First-principles data

rVV10 predicts that HfZr4S3Se7 in P3m1 (+1% uniaxial strain along [11-20]) has a volume of 25.2 Å³ per atom.